We ran r2SCAN+rVV10 on hexagonal Ca3Bi2Sb [P63/mcm] and found that its mean interband ε2 from 800 to 2500 nm is 0.16. When tetragonal Cs2EuBr4 [I4/mmm] is calculated with r2SCAN+rVV10, the magnetisation is 0.27 T. When monoclinic Tb4N2Se3 [C2/m] is calculated with DFT (r2SCAN), the electron density of states mass is 1.8 m_e, the effective density of conduction states at 300 K is 5.9e+19 per cm³, the distance to the next conduction band is 1.03 eV, the hole mass is 0.76 m_e, the hole density of states mass is 1.0 m_e and the effective density of valence states at 300 K is 2.7e+19 per cm³. We ran DFT (r2SCAN) on rhombohedral La4Mg3In [R-3m] and found that its plasma frequency is 2.43 eV, its rms Fermi velocity is 2.46 ×10⁵ m/s, its resistivity times mean free path is 22.3 ×10⁻¹⁶ Ω m², its lowest plasma frequency is 2.14 eV, its highest plasma frequency is 2.57 eV and its resistivity times mean free path along best axis is 19.8 ×10⁻¹⁶ Ω m². When hexagonal Y3Ni2PtIn3 [P-62m] is calculated with DFT (r2SCAN), the interband ε2 (0.5 eV) is 37, the interband ε2 (0.75 eV) is 32, the interband ε2 (1 eV) is 31, the interband ε2 (1.25 eV) is 20, the interband ε2 (1.5 eV) is 17 and the interband ε2 (2 eV) is 17. We ran r2SCAN+rVV10 on hexagonal BaLaS2 [P63/mmc] (remark: metallic, and in good metals electrons carry most of the heat) and found that its bulk over shear modulus is 1.81, its longitudinal sound speed is 4.68 km/s, its transverse sound speed is 2.64 km/s, its mean sound speed is 2.94 km/s, its Debye temperature is 287 K and its minimum lattice thermal conductivity is 0.60 W/(m K). When orthorhombic CaAg2SiSe4 [I222] is calculated with r2SCAN+rVV10, the electrons per atom (filled shells, Ag 4d) is 9.8, the band centre from the valence band top (filled shells, Ag 4d) is -4.71 eV, the electrons per atom (filled shells, Si 3p) is 2.3, the electrons per atom (filled shells, Se 4p) is 4.8 and the band centre from the valence band top (filled shells, Se 4p) is -4.06 eV. When Ca2Ni4GeSi3 [P-4m2] is calculated with DFT (r2SCAN), the states at the Fermi level is 0.48 per eV per atom.